With HSE06, we obtain for tetragonal Sr₂ScO₃Cl (P4/nmm, tetragonal) a calculated Eg^dir of 5.795 eV.
Calculations on xenotime-type gadolinium arsenate with PBE0 yield a maximum local spin moment of 6.948 Bohr magnetons.
Calculations on tetragonal Ta₂HfVN₄ (P4mm, tetragonal) with r²SCAN+rVV10 yield a density of states within about 0.2 eV of the Fermi energy of 0.458 states/eV per atom.
Calculations on FrAgO2 (Cmcm) with PBEsol+U yield an electron effective mass of 1.70 m_e.
Calculations on hexagonal Mo₄SiC₂P (P6̄m2, hexagonal) with PET-OMAD-S (machine-learned potential) (remark: without LO-TO splitting) yield a highest-frequency Γ mode without LO–TO splitting of 603 1/cm.
With SG4, we obtain for hexagonal BaLaCu₄ (P6/mmm, hexagonal) a heat of formation of -0.05 eV/atom.
Calculations on rhombohedral Y₂Sc₂AlN₅ (R3m, rhombohedral) (uniaxial strain ∥ [11̄00]: +1%) with HSE06 yield a calculated E_gap of 1.10 eV.
With SCAN+rVV10, we obtain for YInSc2Al2N6 (Cm) (remark: doubtful: it includes the strain energy of another functional's geometry) a heat of formation of -1.46 eV/atom.
Calculations on Sc6Bi3TeSe2 (C2/m) with TM yield a heat of formation of -1.09 eV/atom.
With PBEsol, we obtain for cubic LaPtSb (F4̄3m, cubic) (in the LaNiSb lattice) a calculated E_gap of 0.78 eV.
With AM05, we obtain for cubic Be₄Se₃O (P4̄3m, cubic) an incompressibility of 95 GPa.
With PET-OMat-S (machine-learned potential), we obtain for rhombohedral CaScTeSe (R3m, rhombohedral) a lowest zone-center optical phonon frequency (negative if imaginary) of 115.5 1/cm.